| Formula | Space group | Theory | PBEsol average force constant of gold [N/m] |
|---|---|---|---|
| Sm₂Au₂Cd | P4/mbm, #127 | PBEsol, harmonic | 86 |